Simulation summary

zinc-blende GaP (F-43m), interstitial B, charge +1, no free-carrier scattering, 1e20 defects/cm³ / PBEsol (partly with r²SCAN force constants) + T-matrix and Boltzmann transport (remark: the same calculation in r2SCAN missed its lab check on dopants that give free carriers; the defect's scattering is probably a little low; from a small supercell, whose images affect the defect strongly) / κL at 200 K 35.2 W m-1 K-1 / κL at 400 K 20.7 W m-1 K-1 / κL at 600 K 15.2 W m-1 K-1
low-cristobalite SiO2(101) with 4.9 F per nm², ligand transfer F* + Si(CH3)3(OCH3) → OCH3* + SiF(CH3)3, which hands OCH3 to a top Si atom (originally bonded to 3 O and 1 F), periodic surface cell, 1.63 nm² in area / r²SCAN+rVV10 / length of the newly formed O-Si bond in the product 1.60 angstrom
clean monoclinic HfO2(001) surface, C atom (bonded to O and Mo; one of 5 alike) of intact adsorbed Mo(CO)6, θ = 0.95 nm⁻² / r²SCAN ΔSCF on r²SCAN+rVV10 geometries (remark: its lab check passed, but had no case like this; the surface is metastable, as it has a lower form; a bond of the surface opens) / C 1s core-level binding energy (CLBE, from the surface's pre-adsorption vacuum level, aligned to one measured peak) 292.04 eV
HCl attack on a TaO(OH)2-OTaO(OH)2 cluster representing Ta2O5 with Ta–O bond rupture in aqueous medium, 3 more waters included explicitly, 1 mol dm⁻³ etchant with its components already associated, metal first takes up the new ligand / LC-ωPBE-D3(BJ)/SMD//B3LYP-D4 (remark: this method missed its lab check; the change with temperature is unreliable; rough, as its top isn't a saddle; the metal has fewer neighbors than in many solids, so may react far more easily than its film; the metal may hold too few waters; ωB97M-V's barriers on metals are below measured ones; forms with a further bridge, which can be much lower, were left out) / log10 of the Eyring rate constant per bond (s⁻¹) at 80 °C and 1 M preassociated etchant 2.8
α-Al2O3 (R-3c), C on O's site next to Zr on Al's site, in its lowest form at each charge / DD-r²SCAN (remark: not checked against measurements) / min eig(Pij), elastic dipole tensor, q = +1, EF − E_VBM = 0 (positive for expansion) 18.8 eV / second-largest principal value of the elastic dipole tensor Pij at q = +1 with the Fermi level at the valence band edge (positive sign for expansion) 24.4 eV / elastic dipole tensor, max. principal value (q = +1, EF at VBM, > 0 for expansion) 35.2 eV
amorphous GeS2, reaction Ge-S + HCl → Ge-Cl + H-S of one molecule with one Ge-S bond, at one 2.22 Å bond picked as typical, with the attacked Ge bonded to 4 S, and the leaving S to 2 Ge at an angle of 106° to the bond / r²SCAN on r²SCAN+rVV10 geometries (remark: not checked against measurements; a learned potential made the glass) / ΔE(free molecule + empty glass → pre-reaction complex) -0.10 eV
elementary step Rh(CH2CHCH2)3* → Rh(CH2CHCH2)2(CH2CHCH)* + H* on CH2CHCH2-covered Rh(211) with 2.2 preadsorbed CH2CHCH2 per nm², slab area 1.78 × 10⁻¹⁴ cm² per cell / rev-vdW-DF2 / length of the breaking C-H bond in the transition state 1.47 angstrom / magnitude of the TS imaginary frequency with the slab atoms held fixed 698 1/cm / total net Bader charge of the adsorbed species in the TS geometry -0.41 e / ZPE correction to the forward barrier -0.10 eV
TiSi (Pnma), (100) surface, FeB-type structure, axes b < c < a, 19.5 Å slab, relaxed in the 1×1 cell, cut between atomic planes 0.96 Å apart, with Ti outermost on both sides, for the outermost Ti atom / r2SCAN meta-GGA (remark: r2SCAN probably overstates the clean faces' magnetism) / out-of-plane displacement Δz from the bulk site (positive outward) -0.35 angstrom / lateral displacement relative to the bulk-terminated position 0.08 angstrom / Bader charge 1.06 e / shortest Ti-Si interatomic distance 2.452 angstrom
In-Ga-O in the amorphous phase (In:Ga at. ratio 1:5), O atom (bonded to 2 Ga; 4.00 Å from the defect) at an O vacancy (charge 0; the missing O was bonded to 4 Ga; nearest metals Ga at 1.9 Å, Ga at 1.9 Å, Ga at 2.4 Å, Ga at 2.8 Å and Ga at 3.1 Å) / r2SCAN meta-GGA (remark: not checked against measurements; a learned potential made the glass; includes a lasting rearrangement of the glass; with the core hole its sign may differ) / ΔEB(O 1s, initial state) with respect to the pristine-film O average -0.90 eV / O 1s binding energy shift in the initial-state approximation, relative to the same atom without the defect 0.12 eV
fluorinated m-HfO2(-111) with 18.3 F/nm², reaction Hf(hfac)* + F* + Hhfac(g) → Hf(hfac)2* + HF(g) at a top Hf atom (originally bonded to 6 F; already out on the surface, 6.3 Å from its lattice site), 1.31 nm² cell of a rebuilt version of the surface / r²SCAN+rVV10 (remark: not checked against measurements; crowded by its periodic images; the surface has many rebuilt forms, and lower ones may exist; the surface is metastable, as it has a lower form) / reaction energy of ligand uptake -0.98 eV
reaction Co(CH2CHCH2)(CO)3* → Co(CH2CHCH)(CO)3* + H* on Si-terminated CoSi2(111) precovered with 6.1 CH2CHCH2 per nm², slab area 1.49 × 10⁻¹⁴ cm² per cell / optB88-vdW//rev-vdW-DF2 (remark: the same calculation in rev-vdW-DF2 missed its lab check on clean surfaces' barriers; the surface itself rearranges) / activation barrier relative to the adsorbed reactant 2.26 eV / ETS relative to the gas-phase reactant 1.61 eV
carbon on the oxygen site with added hydrogen near the interface of a-SiO2 on a-InGaZnO4, within non-crystalline InGaZnO4, 1.7 Å from interface no. 1 / r2SCAN meta-GGA (remark: one site in one model; includes a wider rearrangement of the stack; an unsure charge correction; its depth differs with its charge; the passivant doesn't stay bonded at the defect; a nearby site is lower; a lower state of another sort isn't counted; not checked against measurements) / E_reaction (passivation, H2 reservoir) at EF = E_midgap of amorphous InGaZnO4, negative for exothermic -1.28 eV
porous OSG low-k dielectric (SiCOH) with Si:CH3 = 3:2 (represented by Si27C18O45H54), reaction Si-CH3 + H2S → Si-SH + CH4 of one molecule with one Si-CH3 bond, product formed by breaking one 1.84 Å Si-C bond singled out for a low TS, attacked Si center bearing 3 O and 1 C, outgoing C attached to 3 H and 1 Si with its other bonds 111°, 111° and 112° from the one that breaks / r²SCAN+rVV10 (remark: the glass is a bond-switching model) / distance between the attacked Si and the S of the molecule 2.12 angstrom
amorphous In-Ga oxide (In:Ga = 1:2), O atom (bonded to 1 In and 2 Ga; 3.01 Å from the defect) at interstitial H (charge +1; as a hydroxyl; nearest metals Ga at 2.4 Å, Ga at 2.5 Å, In at 2.6 Å, Ga at 2.9 Å and In at 3.3 Å) / r2SCAN meta-GGA (remark: such values missed their lab check; a learned potential made the glass; includes a lasting rearrangement of the glass) / nuclear quadrupole coupling constant C_Q of ¹⁷O 5.07 MHz / asymmetry parameter η of the electric field gradient tensor 0.74
the aqueous cleavage of the Si-C bond of Si(OH)3-CH2F (a cluster model of a low-k film, as made or after a plasma) by F⁻, 3 further explicit waters, etchant at 1 mol/L, associative path / ωB97M-V/SMD//B3LYP-D4 (remark: this method missed its lab check) / electronic energy of the reactant complex relative to the isolated reactants -63.7 kJ/mol / TS1 electronic energy relative to the free reactants (Si-F bond forms) -42.5 kJ/mol / ΔE_elec of the intermediate (adduct) vs. separated reactants -59.6 kJ/mol / electronic energy of the second transition state (Si–C bond breaking with hydrogen transfer) with respect to the isolated reactants 56.0 kJ/mol / Eel(product complex) − Eel(separated reactants) -149.7 kJ/mol
amorphous oxide with a metal composition of In:Ga:Zn = 3:2:1, O atom (bonded to 1 In and 2 Ga at 1.84 to 2.06 Å), sample 6, generated by quenching, no defect introduced / r2SCAN meta-GGA (remark: such values missed their lab check; a learned potential made the glass) / nuclear quadrupole coupling constant C_Q of ¹⁷O 5.60 MHz / asymmetry parameter η of the electric field gradient tensor 0.46
Mo_i (intralayer) in free-standing monolayer 2H-WS2 / HSE06 hybrid DFT (remark: a charge is only barely stable) / most stable charge state for EF at midgap 0.00 e / most positive stable charge state 1 e / smallest stable q (signed) -1 e
bare Ta(110), Mo atom (bonded to 6 C, and to 2 Ta of the surface) of intact adsorbed Mo(CO)6, coverage 0.81 per nm² / PBEsol ΔSCF on r²SCAN+rVV10 geometries (remark: its lab check passed, but had no case like this; its calibration, in a metal, may not carry over; less sure for a transition metal in a compound) / Mo 3d5/2 binding energy (referenced to the Fermi level, calibrated to one measured line) 228.04 eV
fluorine-terminated germanium (110) with one Ge-F bond per top-layer atom, etch step (*Ge)(*GeF)2GeF + HCl(g) → (*Ge)(*GeF)GeClF + *GeHF (HCl breaking the Ge-Ge chain bond), simulation box with 1.36 nm² in-plane area / r²SCAN+rVV10 (remark: not checked against measurements; other bonds change too) / E(product) − E(separated reactants) at the best site found 0.22 eV
the reaction 5 Mo(N(CH3)2)4(g) + 3 SiH3CH3(g) → Mo5Si3(s) + 20 CH3NCH2(g) + 13 H2(g) + 3 CH4(g) / ωB97M-V with measured sublimation enthalpies and rev-vdW-DF2's formation energy of the solid (remark: this method missed its lab check) / heat of reaction at 298 K (ΔH) 5.36 eV
gas-phase reaction AlH2Me → AlH2 + Me / a collision-limit estimate on ωB97M-V//PBE0-D3(BJ) (remark: not checked against measurements) / log10 of the upper-bound first-order rate constant (s⁻¹) in the high-pressure limit at 200 °C -21.8 / log10 of the upper-bound first-order rate constant (s⁻¹) in the high-pressure limit at 300 °C -14.9 / log10 of the upper-bound first-order rate constant (s⁻¹) in the high-pressure limit at 400 °C -10.1
aqueous silicon–silicon bond oxidation in the Si(OH)3–SiH2F cluster model of Si with peracetic acid as the oxidizer, 3 more waters included explicitly, 1 mol dm⁻³ etchant, oxidation proceeds stepwise / ωB97M-V/C-PCM//B3LYP-D4 (remark: this method missed its lab check; in ωB97M-V/SMD it lies below a neighboring minimum, so is no barrier from that side) / ΔG at 25 °C from the separated reactants to the first transition state (Si–O bond formation with hydrogen transfer) 33.0 kJ/mol
anatase TiO2 (I41/amd, No. 141), substitutional N impurity at the O site (NO), spin state with total moment 1 μB for defect charge +6 and 0 μB for defect charge +5, metastable form of the defect at charge +5 / HISS (remark: it has rearranged away from the named sites; one charge is never the lowest (negative U); an unsure charge correction; such values missed their lab check) / Franck–Condon shift dFC in charge state +6, from the geometry of charge state +5 1.87 eV / Huang–Rhys factor in charge state +6, starting from the geometry of charge state +5 61 / energy of the effective phonon mode at charge +6, 1D configuration coordinate for the +6/+5 transition 28 meV / Franck–Condon shift dFC in charge state +5, from the geometry of charge state +6 2.01 eV / Huang–Rhys factor in charge state +5, starting from the geometry of charge state +6 54 / energy of the effective phonon mode at charge +5, 1D configuration coordinate for the +6/+5 transition 35 meV
In-Zn-O in the amorphous phase (In:Zn at. ratio 2:1), O atom (bonded to 2 In and 2 Zn; to 3 In and 2 Zn without the defect; 2.59 Å from the defect) at interstitial H (charge -1; as H on metal; nearest metals In at 1.9 Å, In at 1.9 Å, In at 2.5 Å, In at 3.1 Å and In at 3.4 Å) / LAK on r²SCAN geometries (remark: such values missed their lab check; a learned potential made the glass; the structure isn't a minimum in HSE06; usually not the lowest form at this charge; includes a lasting rearrangement of the glass) / nuclear quadrupole coupling constant C_Q of ¹⁷O 2.75 MHz